First-principles data

Compound; Symmetry; Functional; Result
Sn3Y10Te3; P-62m; DFT-r2SCAN; "states at the Fermi level per eV per atom of its element (Y 4d) 0.74; states at the Fermi level per eV per atom of its element (Sn 5s) 0.005; states at the Fermi level per eV per atom of its element (Sn 5p) 0.093; states at the Fermi level per eV per atom of its element (Te 5s) 0.010; states at the Fermi level per eV per atom of its element (Te 5p) 0.057"
Au2ScCaSi2; P-6m2; DFT-r2SCAN; "states at the Fermi level per eV per atom of its element (Ca 3d) 0.40; states at the Fermi level per eV per atom of its element (Sc 3d) 0.74; states at the Fermi level per eV per atom of its element (Au 5d) 0.065; states at the Fermi level per eV per atom of its element (Si 3p) 0.33"
La2FeAgN; P4/mmm; DFT-r2SCAN; "states at the Fermi level per eV per atom of its element (La 5d) 0.91; states at the Fermi level per eV per atom of its element (La 4f) 0.12; states at the Fermi level per eV per atom of its element (Fe 3d) 0.44; states at the Fermi level per eV per atom of its element (Ag 4d) 0.075; states at the Fermi level per eV per atom of its element (N 2p) 0.057"
BiZn5; P6/mmm; DFT-r2SCAN; "states at the Fermi level per eV per atom of its element (Zn 3d) 0.009; states at the Fermi level per eV per atom of its element (Bi 6s) 0.004; states at the Fermi level per eV per atom of its element (Bi 6p) 0.48"
Al2AuPd2; Cmc21; DFT-r2SCAN; "states at the Fermi level per eV per atom of its element (Pd 4d) 0.20; states at the Fermi level per eV per atom of its element (Au 5d) 0.092; states at the Fermi level per eV per atom of its element (Al 3p) 0.36"
Zr6ScN8; Fm-3m; DFT-r2SCAN; "states at the Fermi level per eV per atom of its element (Sc 3d) 0.042; states at the Fermi level per eV per atom of its element (Zr 4d) 0.28; states at the Fermi level per eV per atom of its element (N 2p) 0.071"
ErPtSi; Pnma; DFT-r2SCAN; "states at the Fermi level per eV per atom of its element (Er 5d) 0.46; states at the Fermi level per eV per atom of its element (Pt 5d) 0.22; states at the Fermi level per eV per atom of its element (Si 3p) 0.35"
Al2Mo2Hf; P4/mbm; DFT-r2SCAN; "states at the Fermi level per eV per atom of its element (Hf 5d) 0.38; states at the Fermi level per eV per atom of its element (Mo 4d) 0.55; states at the Fermi level per eV per atom of its element (Al 3p) 0.027"
Co4La3P4; Immm; DFT-r2SCAN; "states at the Fermi level per eV per atom of its element (La 5d) 0.56; states at the Fermi level per eV per atom of its element (La 4f) 0.088; states at the Fermi level per eV per atom of its element (Co 3d) 1.05; states at the Fermi level per eV per atom of its element (P 3p) 0.30"
TcYb2H6; Fm-3m; DFT-r2SCAN; "states at the Fermi level per eV per atom of its element (Yb 5d) 0.033; states at the Fermi level per eV per atom of its element (Yb 4f) 5.22; states at the Fermi level per eV per atom of its element (Tc 4d) 0.19; states at the Fermi level per eV per atom of its element (H 1s) 0.012"
MoWV2; F-43m; DFT-r2SCAN; "states at the Fermi level per eV per atom of its element (V 3d) 1.10; states at the Fermi level per eV per atom of its element (W 5d) 0.40; states at the Fermi level per eV per atom of its element (Mo 4d) 0.43"
Ta2Ca2O6F; Fd-3m; DFT-r2SCAN; "states at the Fermi level per eV per atom of its element (Ca 3d) 0.032; states at the Fermi level per eV per atom of its element (Ta 5d) 0.59; states at the Fermi level per eV per atom of its element (O 2p) 0.033; states at the Fermi level per eV per atom of its element (F 2p) 0.004"
Ni4MgAs2; P42/mnm; DFT-r2SCAN; "states at the Fermi level per eV per atom of its element (Ni 3d) 0.60; states at the Fermi level per eV per atom of its element (As 4s) 0.036; states at the Fermi level per eV per atom of its element (As 4p) 0.38"
CuRh2Zr; P4/mmm; DFT-r2SCAN; "states at the Fermi level per eV per atom of its element (Zr 4d) 0.36; states at the Fermi level per eV per atom of its element (Rh 4d) 0.89; states at the Fermi level per eV per atom of its element (Cu 3d) 0.31"
CuAg5Br8; I-4; r2SCAN+U+rVV10; "states at the Fermi level per eV per atom of its element (Ag 4d) 0.63; states at the Fermi level per eV per atom of its element (Cu 3d) 1.35; states at the Fermi level per eV per atom of its element (Br 4p) 0.84"
Zn5Hf4Y; P4/mmm; DFT-r2SCAN; "states at the Fermi level per eV per atom of its element (Y 4d) 0.93; states at the Fermi level per eV per atom of its element (Hf 5d) 0.53; states at the Fermi level per eV per atom of its element (Zn 3d) 0.011"
Heusler GaNbNi2; -; DFT-r2SCAN; "states at the Fermi level per eV per atom of its element (Ni 3d) 0.55; states at the Fermi level per eV per atom of its element (Nb 4d) 0.70; states at the Fermi level per eV per atom of its element (Ga 4s) 0.011; states at the Fermi level per eV per atom of its element (Ga 4p) 0.19"
La3Mg2Ag3In; Amm2; DFT-r2SCAN; "states at the Fermi level per eV per atom of its element (La 5d) 1.47; states at the Fermi level per eV per atom of its element (La 4f) 0.15; states at the Fermi level per eV per atom of its element (Ag 4d) 0.057; states at the Fermi level per eV per atom of its element (In 5s) 0.046; states at the Fermi level per eV per atom of its element (In 5p) 1.01"
La2YS3; I4/mmm; DFT-r2SCAN; "states at the Fermi level per eV per atom of its element (La 5d) 0.77; states at the Fermi level per eV per atom of its element (La 4f) 0.21; states at the Fermi level per eV per atom of its element (Y 4d) 0.85; states at the Fermi level per eV per atom of its element (S 3p) 0.067"
Pt4Sc3La2; P21/c; DFT-r2SCAN; "states at the Fermi level per eV per atom of its element (La 5d) 0.97; states at the Fermi level per eV per atom of its element (La 4f) 0.13; states at the Fermi level per eV per atom of its element (Sc 3d) 0.91; states at the Fermi level per eV per atom of its element (Pt 5d) 0.12"
Pt2Ag2O7; Fd-3m; DFT-r2SCAN; "states at the Fermi level per eV per atom of its element (Ag 4d) 0.21; states at the Fermi level per eV per atom of its element (Pt 5d) 0.37; states at the Fermi level per eV per atom of its element (O 2p) 0.26"
Pd4Y2GeSi3; P-4m2; DFT-r2SCAN; "states at the Fermi level per eV per atom of its element (Y 4d) 0.66; states at the Fermi level per eV per atom of its element (Pd 4d) 0.26; states at the Fermi level per eV per atom of its element (Ge 4s) 0.10; states at the Fermi level per eV per atom of its element (Ge 4p) 0.24; states at the Fermi level per eV per atom of its element (Si 3p) 0.41"
Pt4Rh2Sb; C2/m; DFT-r2SCAN; "states at the Fermi level per eV per atom of its element (Rh 4d) 1.28; states at the Fermi level per eV per atom of its element (Pt 5d) 1.04; states at the Fermi level per eV per atom of its element (Sb 5s) 0.055; states at the Fermi level per eV per atom of its element (Sb 5p) 0.16"
Bi2ZnSr; I4/mmm; r2SCAN+rVV10; "states at the Fermi level per eV per atom of its element (Sr 4d) 0.17; states at the Fermi level per eV per atom of its element (Zn 3d) 0.002; states at the Fermi level per eV per atom of its element (Bi 6s) 0.007; states at the Fermi level per eV per atom of its element (Bi 6p) 0.19"
NdPd3S4; Pm-3n; DFT-r2SCAN; "states at the Fermi level per eV per atom of its element (Nd 5d) 0.021; states at the Fermi level per eV per atom of its element (Pd 4d) 0.53; states at the Fermi level per eV per atom of its element (S 3p) 0.32"
Zr2NbRu5B2; P4/mbm; DFT-r2SCAN; "states at the Fermi level per eV per atom of its element (Zr 4d) 0.22; states at the Fermi level per eV per atom of its element (Nb 4d) 0.22; states at the Fermi level per eV per atom of its element (Ru 4d) 0.24; states at the Fermi level per eV per atom of its element (B 2p) 0.12"
Ba6RhPdAg2; P21/c; DFT-r2SCAN; "states at the Fermi level per eV per atom of its element (Ba 5d) 0.78; states at the Fermi level per eV per atom of its element (Rh 4d) 0.15; states at the Fermi level per eV per atom of its element (Pd 4d) 0.067; states at the Fermi level per eV per atom of its element (Ag 4d) 0.017"
AgPd2Ni; P4/mmm; DFT-r2SCAN; "states at the Fermi level per eV per atom of its element (Ni 3d) 1.14; states at the Fermi level per eV per atom of its element (Pd 4d) 0.38; states at the Fermi level per eV per atom of its element (Ag 4d) 0.058"
TiRh5Ga2; I4/mmm; DFT-r2SCAN; "states at the Fermi level per eV per atom of its element (Ti 3d) 0.42; states at the Fermi level per eV per atom of its element (Rh 4d) 0.87; states at the Fermi level per eV per atom of its element (Ga 4s) 0.017; states at the Fermi level per eV per atom of its element (Ga 4p) 0.11"
Pt4Pd3Ti; I4/mmm; DFT-r2SCAN; "states at the Fermi level per eV per atom of its element (Ti 3d) 0.28; states at the Fermi level per eV per atom of its element (Pd 4d) 1.08; states at the Fermi level per eV per atom of its element (Pt 5d) 0.94"
ScNiAuIn; F-43m; DFT-r2SCAN; "states at the Fermi level per eV per atom of its element (Sc 3d) 0.71; states at the Fermi level per eV per atom of its element (Ni 3d) 0.69; states at the Fermi level per eV per atom of its element (Au 5d) 0.11; states at the Fermi level per eV per atom of its element (In 5s) 0.039; states at the Fermi level per eV per atom of its element (In 5p) 0.42"
Nb4B3C2; Cmcm; DFT-r2SCAN; "states at the Fermi level per eV per atom of its element (Nb 4d) 0.33; states at the Fermi level per eV per atom of its element (B 2p) 0.042; states at the Fermi level per eV per atom of its element (C 2p) 0.065"